Calculated properties

- Ti at the Σ5 (310)[001] symmetric tilt grain boundary in fcc Al, 0.99 solute atoms per nm²: DFT-r2SCAN (remark: this method missed its lab check; the solute's site lies off the boundary plane) segregation energy from its most stable site in bulk Al (negative if bound) (most stable site) 0.02 eV